Q: What does GGA-PBEsol give for FeCo2NiB2 (space group Cm, no. 8) (+2.4% shear deformation between [010] and [100])?
A: The avg. NN distance rNN is 2.091 Å, the distance from boron to the closest atom in its first coordination shell is 2.077 Å and the distance from B to its farthest first-shell neighbor is 2.141 Å.

Task: estimate the GGA-PBEsol result for MnFe3B4 (space group Pm, no. 6) (+1% biaxial strain parallel to (001)).
Answer: a 4.044 Å, cell parameter along the b axis 2.981 Å, unit-cell parameter c 5.288 Å, mass per unit volume 6.920 g/cm³, avg. NN distance rNN 1.967 Å and distance from iron to the closest atom in its first coordination shell 2.121 Å

Q: What does PBE+U give for Sr2Sn2VO6 (space group Cmce, no. 64)?
A: The highest spin magnetic moment among all atomic sites is 0.970 Bohr magnetons.

Task: estimate the GGA-PBEsol result for BaSc2Zr (space group P-6m2, no. 187) (at the lattice parameters of BaY2Zr).
Answer: mean density of states in a window of roughly ±0.2 eV centred on EF 1.611 states/eV per atom